DFT results

Task: estimate the r2SCAN+rVV10 result for Ge₉Se₂ (No. 164).
Answer: incompressibility 67 GPa